- zinc telluride in F$\bar{4}$3m, no. 216: DFT-LDA (remark: doubtful) ε(0) 11.3; vs measured: static permittivity 10.1 (300 K)